Relaxed structures from a DFT study of these cases:
- hydridodimethylaluminium adsorbed on a full inhibitor layer of (dimethylamino)trimethylsilane (bound by SiMe3(NMe2) + H* → SiC3H9* + C2H7N; 2.8 per nm²) on amorphous SiO2 with 4.1 OH per nm²
- the reaction AlHMe2 → AlC2H6* + H* (AlHMe2 = hydridodimethylaluminium) at a full inhibitor layer of (dimethylamino)trimethylsilane (bound by SiMe3(NMe2) + H* → SiC3H9* + C2H7N; 2.8 per nm²) on amorphous SiO2 with 4.1 OH per nm²
- the reaction O-H* + AlHMe2 → O-AlHMe* + CH4 (AlHMe2 = hydridodimethylaluminium) at a full inhibitor layer of (dimethylamino)trimethylsilane (bound by SiMe3(NMe2) + H* → SiC3H9* + C2H7N; 2.8 per nm²) on amorphous SiO2 with 4.1 OH per nm²
- the reaction O-[C3H9Si]* + AlHMe2 → O-AlHMe* + [C3H9Si]Me (AlHMe2 = hydridodimethylaluminium) at a full inhibitor layer of (dimethylamino)trimethylsilane (bound by SiMe3(NMe2) + H* → SiC3H9* + C2H7N; 2.8 per nm²) on amorphous SiO2 with 4.1 OH per nm²
- hydridodimethylaluminium adsorbed on a full inhibitor layer of (dimethylamino)trimethylsilane (bound by SiMe3(NMe2) + H* → SiC3H9* + C2H7N; 2.8 per nm²), less one molecule per cell, on amorphous SiO2 with 4.1 OH per nm²
- the reaction O-H* + AlHMe2 → O-AlHMe* + CH4 (AlHMe2 = hydridodimethylaluminium) at a full inhibitor layer of (dimethylamino)trimethylsilane (bound by SiMe3(NMe2) + H* → SiC3H9* + C2H7N; 2.8 per nm²), less one molecule per cell, on amorphous SiO2 with 4.1 OH per nm²
- the reaction AlHMe2 → AlC2H6* + H* (AlHMe2 = hydridodimethylaluminium) at a full inhibitor layer of (dimethylamino)trimethylsilane (bound by SiMe3(NMe2) + H* → SiC3H9* + C2H7N; 2.8 per nm²), less one molecule per cell, on amorphous SiO2 with 4.1 OH per nm²
- the reaction O-[C3H9Si]* + AlHMe2 → O-AlHMe* + [C3H9Si]Me (AlHMe2 = hydridodimethylaluminium) at a full inhibitor layer of (dimethylamino)trimethylsilane (bound by SiMe3(NMe2) + H* → SiC3H9* + C2H7N; 2.8 per nm²), less one molecule per cell, on amorphous SiO2 with 4.1 OH per nm²

They can include metastable forms and reference structures, such as a clean host or a free molecule. Learned potentials proposed many of the starting structures, and made any amorphous part.

A slab (AlC14H51O60Si33), relaxed in r2SCAN+rVV10 with the first 34 atoms held:
159
Lattice="12.0481 0 0 -0.1842 12.0409 0 0 0 27.5" pbc="T T F"
H 6.495 8.504 6
H 1.397 2.37 6.221
H 5.891 4.253 6.189
H 11.44 11.547 6.235
O 0.269 11.591 6.618
O 0.771 2.226 6.933
O 8.161 3.645 7.092
H 10.633 4.226 7.212
Si 6.606 3.958 7.436
Si 6.571 8.685 7.449
Si 0.771 0.764 7.654
O 7.192 10.182 7.743
H 2.94 4.14 7.884
Si 9.444 3.98 8.027
O 5.941 2.668 8.148
O 7.549 7.546 8.092
O 5.076 8.57 8.086
O 2.237 0.405 8.21
O 6.488 5.182 8.481
O 9.145 0.083 8.704
O 11.695 0.874 8.784
O 9.067 5.368 8.81
O 3.884 10.753 8.875
O 9.703 2.679 8.951
Si 7.654 6.183 8.968
Si 7.948 10.878 9
Si 3.326 0.06 9.347
Si 10.2 1.178 9.301
Si 4.285 9.267 9.312
O 8.806 9.659 9.647
O 2.968 8.441 9.835
O 6.863 11.426 10.101
O 5.329 9.28 10.562
O 2.308 11.819 10.685
Si 3.001 4.309 9.325
O 3.001 5.903 9.473
O 4.463 1.166 9.66
Si 5.347 2.523 9.655
O 4.361 3.747 9.984
O 1.777 3.617 10.133
O 7.28 6.493 10.498
Si 2.834 7.029 10.587
O 6.523 2.649 10.761
O 10.315 1.1 10.908
Si 9.209 9.483 11.221
O 1.382 6.798 11.285
O 11.721 3.273 11.53
O 10.694 10.001 11.546
O 4.112 7.04 11.603
O 9.008 3.193 11.74
Si 1.289 3.333 11.651
O 9.002 7.969 11.728
Si 7.11 11.483 11.721
Si 10.42 2.388 11.897
Si 7.659 7.082 11.943
Si 4.971 8.4 11.916
Si 7.564 2.471 11.985
Si 1.976 0.329 12.106
O 7.883 0.891 12.063
O 8.218 10.393 12.095
O 1.998 1.961 12.193
O 0.256 11.959 12.272
O 6.403 7.961 12.526
O 1.678 4.589 12.634
Si 1.119 6.119 12.744
O 3.954 9.278 12.825
Si 11.406 10.734 12.799
O 5.919 11.199 12.786
O 7.959 5.877 12.951
O 0.403 9.608 13.343
O 2.652 11.607 13.264
O 10.667 1.947 13.424
O 7.001 2.866 13.446
O 11.66 6.069 13.358
O 1.838 7.218 13.719
Si 3.362 10.305 13.909
O 10.371 11.396 13.873
Si 1.083 8.528 14.335
Si 5.947 11.324 14.437
Si 10.188 0.836 14.506
H 10.017 3.995 14.467
Si 8.464 5.657 14.477
O 9.105 4.185 14.702
H 5.067 4.646 14.704
H 4.313 6.972 14.746
O 6.098 0.84 14.807
O 8.629 1.132 14.801
Si 7.245 1.991 14.82
H 1.553 2.203 14.776
H 4.118 3.169 14.816
O 9.591 6.801 14.787
Si 11.182 6.568 14.862
O 2.367 9.404 14.924
O 4.504 10.759 14.926
O 11.9 7.989 15.222
O 7.106 10.483 15.153
H 6.497 6.376 15.318
H 5.527 8.156 15.316
H 0.996 11.42 15.263
C 4.498 4.02 15.39
O 7.245 5.79 15.508
C 4.693 7.516 15.615
H 0.766 3.463 15.724
H 3.633 4.593 15.736
C 1.317 2.524 15.795
O 10.945 1.075 15.891
H 9.869 9.327 15.856
O 11.57 5.464 15.958
O 6.988 2.851 16.143
H 2.266 2.726 16.29
H 5.051 6.78 16.342
C 1.045 11.61 16.335
H 10.123 10.981 16.423
Al 3.229 8.469 16.519
Si 0.369 1.175 16.644
C 9.579 10.06 16.608
H 2.099 11.645 16.616
H 1.943 7.526 16.696
Si 7.743 10.276 16.695
Si 5.553 3.401 16.801
H 0.579 10.766 16.849
H 4.413 1.184 16.955
H 7.368 7.833 16.968
H 10.04 3.209 17.313
H 7.942 0.632 17.409
H 8.958 4.573 17.503
C 7.079 8.74 17.503
C 4.648 1.998 17.644
Si 11.287 5.359 17.611
H 5.998 8.743 17.625
H 9.908 9.681 17.579
H 9.831 7.355 17.749
H 4.162 10.582 17.728
C 7.299 11.743 17.749
H 6.514 5.498 17.774
H 6.219 11.891 17.79
C 9.899 4.145 17.857
C 3.538 9.724 17.993
H 3.708 2.374 18.061
H 1.244 3.938 18.074
C 5.94 4.644 18.13
H 11.523 7.784 18.055
H 1.581 5.667 18.223
C 10.754 7.029 18.233
C 0.842 4.887 18.425
H 2.602 10.11 18.405
C 0.085 1.38 18.468
H 5.226 1.591 18.476
H 7.525 8.686 18.501
H 5.01 5.009 18.576
H 11.625 2.301 18.744
H 11.532 0.54 18.828
H 4.045 9.208 18.817
H 7.64 11.559 18.772
H 9.774 3.907 18.918
H 6.511 4.158 18.925
H 1.042 1.348 18.997
H 10.563 6.983 19.309
H 0.711 4.816 19.508

A slab (AlC14H51O60Si33), relaxed in r2SCAN+rVV10 with the first 34 atoms held:
159
Lattice="12.0481 0 0 -0.1842 12.0409 0 0 0 27.5" pbc="T T F"
H 6.495 8.504 6
H 1.397 2.37 6.221
H 5.891 4.253 6.189
H 11.44 11.547 6.235
O 0.269 11.591 6.618
O 0.771 2.226 6.933
O 8.161 3.645 7.092
H 10.633 4.226 7.212
Si 6.606 3.958 7.436
Si 6.571 8.685 7.449
Si 0.771 0.764 7.654
O 7.192 10.182 7.743
H 2.94 4.14 7.884
Si 9.444 3.98 8.027
O 5.941 2.668 8.148
O 7.549 7.546 8.092
O 5.076 8.57 8.086
O 2.237 0.405 8.21
O 6.488 5.182 8.481
O 9.145 0.083 8.704
O 11.695 0.874 8.784
O 9.067 5.368 8.81
O 3.884 10.753 8.875
O 9.703 2.679 8.951
Si 7.654 6.183 8.968
Si 7.948 10.878 9
Si 3.326 0.06 9.347
Si 10.2 1.178 9.301
Si 4.285 9.267 9.312
O 8.806 9.659 9.647
O 2.968 8.441 9.835
O 6.863 11.426 10.101
O 5.329 9.28 10.562
O 2.308 11.819 10.685
Si 2.998 4.306 9.326
O 2.978 5.899 9.48
O 4.462 1.169 9.663
Si 5.346 2.526 9.652
O 4.366 3.755 9.982
O 1.79 3.589 10.134
O 7.283 6.473 10.506
Si 2.819 7.029 10.592
O 6.531 2.656 10.748
O 10.32 1.111 10.908
Si 9.221 9.485 11.217
O 1.371 6.786 11.303
O 11.731 3.282 11.532
O 4.107 7.039 11.597
O 10.712 9.972 11.56
O 9.02 3.203 11.743
Si 1.298 3.322 11.655
O 9 7.972 11.709
Si 7.122 11.485 11.719
Si 10.433 2.397 11.905
Si 7.659 7.092 11.94
Si 4.966 8.397 11.91
Si 7.578 2.48 11.963
Si 1.973 0.311 12.112
O 7.884 0.898 12.056
O 8.239 10.405 12.091
O 1.986 1.941 12.208
O 0.264 11.913 12.292
O 6.399 7.969 12.522
O 1.714 4.574 12.63
Si 1.147 6.099 12.773
O 3.956 9.288 12.809
Si 11.404 10.702 12.827
O 5.942 11.197 12.797
O 7.978 5.945 13.005
O 2.65 11.588 13.27
O 10.688 1.918 13.412
O 7.006 2.873 13.424
O 0.372 9.568 13.419
O 11.73 6.023 13.475
O 1.9 7.215 13.701
Si 3.372 10.293 13.912
O 10.356 11.378 13.878
Si 1.13 8.494 14.357
Si 5.956 11.317 14.444
Si 10.191 0.832 14.494
Si 8.373 5.959 14.58
H 4.215 3.362 14.663
O 6.079 0.842 14.811
O 8.629 1.155 14.781
Si 7.228 1.971 14.771
H 1.528 2.307 14.815
H 5.119 4.879 14.766
O 9.66 6.945 14.786
O 2.423 9.359 14.942
O 4.509 10.77 14.923
O 8.871 4.501 15.044
Si 11.213 6.539 14.959
H 6.438 7.053 15.223
O 7.126 10.52 15.186
H 1.05 11.488 15.193
C 4.544 4.153 15.343
O 0.012 7.899 15.346
O 7.129 6.43 15.493
H 4.845 8.062 15.507
H 8.281 4.032 15.658
H 3.651 4.658 15.718
C 1.252 2.592 15.836
H 0.643 3.495 15.771
O 10.928 1.041 15.894
H 9.79 9.161 15.87
O 7.004 2.898 16.078
O 11.465 5.468 16.123
H 2.158 6.197 16.237
H 10.226 10.817 16.303
C 1.084 11.649 16.27
H 2.178 2.838 16.356
Al 3.572 8.456 16.426
Si 0.357 1.174 16.633
C 9.607 9.969 16.579
H 2.135 11.699 16.563
Si 5.551 3.461 16.745
Si 7.8 10.349 16.718
H 0.635 10.779 16.755
H 4.412 1.244 16.877
C 2.466 6.937 16.977
H 7.207 7.978 17.163
H 8.285 0.717 17.342
H 9.864 3.138 17.282
H 1.566 7.274 17.498
C 4.652 2.052 17.572
H 6.51 5.573 17.641
C 7.033 8.938 17.648
H 9.941 9.625 17.562
H 6.65 0.147 17.707
H 8.754 4.446 17.699
Si 11.077 5.279 17.738
H 3.07 6.401 17.721
H 4.187 10.702 17.689
C 7.521 11.907 17.702
H 5.964 9.064 17.8
C 9.726 4.008 17.926
H 9.56 7.234 17.854
C 3.634 9.779 17.88
H 3.715 2.427 17.995
C 5.987 4.709 18.049
H 2.61 10.059 18.148
H 1.118 3.988 18.179
H 11.211 7.696 18.288
H 5.231 1.638 18.4
C 10.458 6.911 18.387
C 0.055 1.299 18.462
H 5.068 5.064 18.522
H 7.505 8.905 18.635
H 11.492 2.152 18.747
C 0.532 4.744 18.702
H 7.811 11.721 18.74
H 11.59 0.39 18.792
H 6.602 4.255 18.829
H 4.06 9.326 18.782
H 1.189 5.585 18.913
H 1.001 1.361 19.006
H 9.686 3.661 18.963
H 10.2 6.822 19.446
H 0.211 4.314 19.655

A slab (C12H44O60Si33), relaxed in r2SCAN+rVV10 with the first 34 atoms held:
149
Lattice="12.0481 0 0 -0.1842 12.0409 0 0 0 27.5" pbc="T T F"
H 6.495 8.504 6
H 1.397 2.37 6.221
H 5.891 4.253 6.189
H 11.44 11.547 6.235
O 0.269 11.591 6.618
O 0.771 2.226 6.933
O 8.161 3.645 7.092
H 10.633 4.226 7.212
Si 6.606 3.958 7.436
Si 6.571 8.685 7.449
Si 0.771 0.764 7.654
O 7.192 10.182 7.743
H 2.94 4.14 7.884
Si 9.444 3.98 8.027
O 5.941 2.668 8.148
O 7.549 7.546 8.092
O 5.076 8.57 8.086
O 2.237 0.405 8.21
O 6.488 5.182 8.481
O 9.145 0.083 8.704
O 11.695 0.874 8.784
O 9.067 5.368 8.81
O 3.884 10.753 8.875
O 9.703 2.679 8.951
Si 7.654 6.183 8.968
Si 7.948 10.878 9
Si 3.326 0.06 9.347
Si 10.2 1.178 9.301
Si 4.285 9.267 9.312
O 8.806 9.659 9.647
O 2.968 8.441 9.835
O 6.863 11.426 10.101
O 5.329 9.28 10.562
O 2.308 11.819 10.685
Si 3.006 4.297 9.328
O 3.001 5.892 9.467
O 4.466 1.166 9.66
Si 5.354 2.519 9.656
O 4.373 3.748 9.987
O 1.797 3.586 10.144
O 7.285 6.484 10.501
Si 2.844 7.023 10.578
O 6.54 2.638 10.755
O 10.337 1.105 10.908
Si 9.195 9.498 11.223
O 1.399 6.779 11.288
O 10.666 10.043 11.546
O 11.74 3.272 11.56
O 4.13 7.034 11.584
O 9.032 3.191 11.744
Si 1.308 3.305 11.665
O 9.015 7.977 11.719
Si 7.1 11.5 11.717
Si 10.44 2.381 11.919
Si 7.683 7.081 11.933
Si 4.987 8.39 11.915
Si 7.587 2.475 11.976
Si 1.995 0.284 12.132
O 7.908 0.893 12.07
O 8.17 10.373 12.098
O 1.982 1.92 12.215
O 0.298 11.857 12.369
O 6.415 7.929 12.534
O 1.731 4.563 12.635
Si 1.181 6.096 12.752
O 5.875 11.277 12.752
O 8.03 5.892 12.947
O 4.022 9.251 12.875
Si 11.373 10.676 12.856
O 2.716 11.584 13.259
O 10.692 1.889 13.428
O 7.018 2.899 13.429
O 11.736 6.045 13.402
O 0.211 9.437 13.424
O 1.918 7.192 13.71
O 10.33 11.36 13.913
Si 3.378 10.268 13.953
Si 1.136 8.485 14.355
Si 5.918 11.389 14.399
Si 10.174 0.818 14.522
Si 8.523 5.734 14.475
O 9.129 4.248 14.688
O 6.077 0.9 14.805
O 8.628 1.186 14.827
Si 7.24 2.035 14.809
O 9.688 6.835 14.816
H 1.662 1.953 14.877
H 4.084 3.412 14.902
H 5.01 4.905 14.866
Si 11.268 6.506 14.907
O 2.336 9.425 14.872
O 7.136 10.574 15.05
O 4.527 10.769 14.951
H 6.567 6.574 15.107
H 9.937 4.167 15.206
O 0.085 7.806 15.398
C 4.484 4.215 15.527
O 7.257 6.001 15.453
H 0.957 11.183 15.467
H 0.87 3.271 15.734
O 10.927 1.018 15.923
C 1.386 2.318 15.871
H 3.629 4.741 15.964
O 11.49 5.314 15.978
H 9.648 9.077 15.983
O 6.985 2.93 16.115
H 2.316 2.507 16.408
H 9.978 10.746 16.459
C 0.906 11.412 16.53
Si 7.565 10.252 16.631
Si 0.331 1.043 16.719
C 9.376 9.867 16.684
Si 5.604 3.512 16.844
H 6.933 7.862 16.852
H 1.928 11.364 16.915
H 4.427 1.319 17.044
H 5.505 8.912 16.954
H 0.32 10.625 17.01
C 6.555 8.809 17.24
H 7.943 0.576 17.407
H 10.051 3.03 17.369
H 8.932 4.376 17.526
Si 11.228 5.236 17.636
C 4.707 2.128 17.723
H 9.643 9.535 17.69
C 7.201 11.727 17.706
H 6.138 11.973 17.693
H 6.657 5.583 17.751
H 9.653 7.138 17.797
C 9.882 3.975 17.889
H 1.256 3.92 18.06
H 11.313 7.69 18.056
H 3.795 2.52 18.183
C 6.105 4.736 18.154
H 1.519 5.658 18.219
C 10.611 6.878 18.255
H 6.598 8.752 18.332
C 0.817 4.846 18.428
C 0.028 1.333 18.533
H 5.319 1.709 18.525
H 5.215 5.118 18.663
H 7.471 11.493 18.74
H 11.685 2.313 18.793
H 11.372 0.58 18.899
H 6.725 4.244 18.907
H 9.752 3.749 18.951
H 0.968 1.192 19.075
H 10.453 6.824 19.336
H 0.718 4.765 19.513

A slab (AlC14H51O60Si33), relaxed in r2SCAN+rVV10 with the first 34 atoms held:
159
Lattice="12.0481 0 0 -0.1842 12.0409 0 0 0 27.5" pbc="T T F"
H 6.495 8.504 6
H 1.397 2.37 6.221
H 5.891 4.253 6.189
H 11.44 11.547 6.235
O 0.269 11.591 6.618
O 0.771 2.226 6.933
O 8.161 3.645 7.092
H 10.633 4.226 7.212
Si 6.606 3.958 7.436
Si 6.571 8.685 7.449
Si 0.771 0.764 7.654
O 7.192 10.182 7.743
H 2.94 4.14 7.884
Si 9.444 3.98 8.027
O 5.941 2.668 8.148
O 7.549 7.546 8.092
O 5.076 8.57 8.086
O 2.237 0.405 8.21
O 6.488 5.182 8.481
O 9.145 0.083 8.704
O 11.695 0.874 8.784
O 9.067 5.368 8.81
O 3.884 10.753 8.875
O 9.703 2.679 8.951
Si 7.654 6.183 8.968
Si 7.948 10.878 9
Si 3.326 0.06 9.347
Si 10.2 1.178 9.301
Si 4.285 9.267 9.312
O 8.806 9.659 9.647
O 2.968 8.441 9.835
O 6.863 11.426 10.101
O 5.329 9.28 10.562
O 2.308 11.819 10.685
Si 2.998 4.301 9.332
O 2.976 5.893 9.506
O 4.471 1.164 9.664
Si 5.357 2.52 9.663
O 4.368 3.746 9.987
O 1.778 3.588 10.13
O 7.285 6.483 10.498
Si 2.824 7.037 10.606
O 6.533 2.636 10.789
O 10.334 1.095 10.906
Si 9.214 9.488 11.209
O 1.38 6.829 11.33
O 10.681 10.073 11.463
O 11.749 3.251 11.6
O 4.119 7.05 11.604
Si 1.317 3.33 11.665
O 9.036 7.969 11.702
Si 7.117 11.473 11.721
O 9.052 3.166 11.776
Si 10.458 2.344 11.944
Si 7.708 7.064 11.93
Si 4.992 8.396 11.924
Si 7.607 2.452 11.989
Si 2.001 0.329 12.112
O 7.913 0.869 12.084
O 8.195 10.357 12.098
O 2.031 1.96 12.2
O 0.288 11.944 12.331
O 6.429 7.922 12.53
O 1.74 4.607 12.603
Si 1.161 6.124 12.793
Si 11.421 10.692 12.758
O 5.927 11.227 12.798
O 8.075 5.87 12.931
O 4.039 9.261 12.905
O 0.365 9.481 13.179
O 2.738 11.625 13.215
O 10.695 1.813 13.439
O 7.091 2.833 13.483
O 11.738 6.04 13.484
O 1.917 7.215 13.754
Si 3.361 10.312 13.939
O 10.373 11.274 13.877
Si 1.132 8.564 14.269
H 4.796 4.052 14.405
Si 5.948 11.292 14.443
H 4.248 2.367 14.495
Si 8.384 5.908 14.535
Si 10.289 0.719 14.554
H 11.924 3.594 14.635
H 1.302 2.527 14.665
H 6.549 7.139 14.691
Si 7.353 1.947 14.826
O 9.639 6.937 14.759
O 6.23 0.798 14.884
O 8.763 1.169 14.945
Si 11.207 6.637 14.938
O 2.276 9.532 14.865
O 4.488 10.83 14.947
C 4.347 3.297 15.055
C 0.771 3.321 15.184
O 8.809 4.506 15.157
O 7.019 6.489 15.224
O -0.05 8.044 15.23
O 7.041 10.37 15.175
H 1.903 0.123 15.277
H 3.343 3.64 15.307
H 1.411 4.195 15.276
O 11.144 0.793 15.9
O 6.988 2.889 16.161
H 0.475 2.986 16.173
O 11.562 5.731 16.222
H 11.245 9.858 16.322
C 1.862 0.283 16.353
H 2.244 1.287 16.542
H 2.469 6.624 16.496
H 9.273 8.769 16.486
Si 5.315 3.14 16.627
Al 8.441 4.042 16.814
Si 7.163 10.022 16.822
H 2.356 11.607 16.823
H 5.095 8.652 16.889
Si 0.132 0.099 17.003
H 5.494 5.582 17.04
H 7.968 7.692 16.988
C 8.396 8.683 17.126
H 4.807 0.762 17.182
H 1.745 8.093 17.155
C 11.487 10.378 17.245
H 10.562 2.687 17.317
C 1.904 7.031 17.341
H 8.733 11.856 17.35
H 7.259 0.381 17.514
C 5.506 9.473 17.483
H 4.761 10.269 17.509
C 5.145 4.709 17.592
H 7.831 5.253 17.634
Si 0.329 6.069 17.646
C 4.851 1.711 17.716
H 0.233 9.819 17.745
C 7.734 11.571 17.686
C 9.624 2.892 17.829
H 4.07 4.822 17.78
H 1.587 3.931 17.906
H 10.606 10.341 17.89
H 9.173 1.926 18.063
H 3.867 1.896 18.156
H 2.545 6.945 18.223
H 8.726 8.763 18.166
H 10.901 7.932 18.32
H 5.561 1.619 18.543
C 0.835 4.485 18.473
H 5.646 9.1 18.502
H -0.022 3.835 18.639
H 5.656 4.689 18.554
C 0.057 0.869 18.692
H 0.434 1.888 18.739
H 9.858 3.373 18.784
C 11.202 6.98 18.757
H 7.782 11.4 18.765
H 10.295 6.39 18.921
H 11.102 0.855 19.119
H 0.701 0.252 19.329
H 1.265 4.727 19.449
H 11.657 7.182 19.73

A slab (AlC13H47O60Si33), relaxed in r2SCAN+rVV10 with the first 34 atoms held:
154
Lattice="12.0481 0 0 -0.1842 12.0409 0 0 0 27.5" pbc="T T F"
H 6.495 8.504 6
H 1.397 2.37 6.221
H 5.891 4.253 6.189
H 11.44 11.547 6.235
O 0.269 11.591 6.618
O 0.771 2.226 6.933
O 8.161 3.645 7.092
H 10.633 4.226 7.212
Si 6.606 3.958 7.436
Si 6.571 8.685 7.449
Si 0.771 0.764 7.654
O 7.192 10.182 7.743
H 2.94 4.14 7.884
Si 9.444 3.98 8.027
O 5.941 2.668 8.148
O 7.549 7.546 8.092
O 5.076 8.57 8.086
O 2.237 0.405 8.21
O 6.488 5.182 8.481
O 9.145 0.083 8.704
O 11.695 0.874 8.784
O 9.067 5.368 8.81
O 3.884 10.753 8.875
O 9.703 2.679 8.951
Si 7.654 6.183 8.968
Si 7.948 10.878 9
Si 3.326 0.06 9.347
Si 10.2 1.178 9.301
Si 4.285 9.267 9.312
O 8.806 9.659 9.647
O 2.968 8.441 9.835
O 6.863 11.426 10.101
O 5.329 9.28 10.562
O 2.308 11.819 10.685
Si 3.021 4.305 9.327
O 3.057 5.9 9.454
O 4.474 1.158 9.662
Si 5.361 2.511 9.659
O 4.378 3.735 9.994
O 1.797 3.63 10.149
O 7.282 6.481 10.499
Si 2.86 7.02 10.569
O 6.543 2.62 10.772
O 10.321 1.1 10.91
O 1.404 6.772 11.242
Si 9.198 9.48 11.214
O 11.74 3.255 11.546
O 10.658 10.076 11.482
O 4.13 7.04 11.594
Si 1.306 3.331 11.666
O 9.024 7.961 11.712
Si 7.105 11.469 11.722
O 9.036 3.168 11.786
Si 10.454 2.363 11.935
Si 7.697 7.053 11.937
Si 4.989 8.395 11.924
Si 7.594 2.446 11.988
Si 1.985 0.322 12.111
O 7.901 0.863 12.101
O 8.175 10.347 12.1
O 2.009 1.955 12.203
O 0.269 11.942 12.315
O 6.423 7.922 12.534
O 1.691 4.59 12.646
Si 1.132 6.126 12.711
Si 11.381 10.718 12.775
O 5.904 11.215 12.786
O 8.041 5.851 12.938
O 4.019 9.248 12.899
O 2.699 11.601 13.225
O 11.655 6.117 13.264
O 0.29 9.505 13.254
O 10.722 1.882 13.445
O 7.031 2.838 13.463
O 1.87 7.217 13.681
Si 3.333 10.286 13.942
O 10.336 11.344 13.872
Si 1.089 8.536 14.272
H 4.599 3.932 14.415
Si 5.926 11.276 14.431
Si 10.268 0.793 14.547
H 4.096 2.238 14.543
Si 8.333 5.868 14.547
H 6.533 7.154 14.692
Si 7.3 1.962 14.809
Si 11.199 6.55 14.79
O 9.625 6.852 14.766
O 6.208 0.783 14.866
O 8.737 1.235 14.925
O 2.253 9.49 14.866
O 4.468 10.807 14.943
C 4.181 3.178 15.088
O 8.707 4.461 15.19
O 6.985 6.494 15.228
O -0.068 7.929 15.219
O 7.033 10.364 15.155
H 1.881 0.264 15.298
H 3.169 3.504 15.344
O 11.113 0.878 15.903
O 11.684 5.455 15.862
H 11.234 9.965 16.02
O 6.875 2.877 16.146
C 1.807 0.458 16.368
H 2.567 6.427 16.362
H 9.299 8.749 16.382
H 2.078 1.502 16.526
Si 5.202 3.051 16.634
Al 8.304 4.022 16.847
Si 7.206 10.021 16.797
H 5.169 8.617 16.907
H 2.363 11.872 16.869
Si 0.089 0.112 16.971
H 8.013 7.696 16.973
C 11.552 10.346 16.988
H 5.312 5.498 17.056
H 1.704 7.76 17.141
C 8.457 8.686 17.068
H 4.806 0.657 17.176
H 1.823 3.627 17.189
C 1.938 6.698 17.214
Si 0.412 5.626 17.328
H 0.363 9.755 17.314
H 8.774 11.873 17.319
H 9.937 2.081 17.417
H 7.299 0.383 17.488
H 0.144 3.203 17.514
C 5.57 9.452 17.489
H 4.809 10.232 17.518
C 5.031 4.607 17.618
H 7.72 5.264 17.64
C 4.825 1.598 17.724
H 10.739 10.155 17.691
C 7.778 11.575 17.652
C 0.939 3.903 17.768
H 3.971 4.681 17.882
C 9.38 2.844 17.954
H 2.54 6.56 18.117
H 8.841 8.782 18.088
H 3.849 1.735 18.196
H 11.023 7.405 18.211
H 5.566 1.525 18.524
H 5.608 4.598 18.542
C 11.261 6.386 18.53
H 5.728 9.089 18.509
H 10.089 3.414 18.559
H 10.32 5.835 18.594
C 11.889 0.658 18.734
H 8.722 2.325 18.662
H 7.83 11.401 18.732
H 1.182 3.793 18.827
H 0.089 1.691 18.957
H 10.862 0.479 19.056
H 0.489 0.017 19.343
H 11.689 6.445 19.534
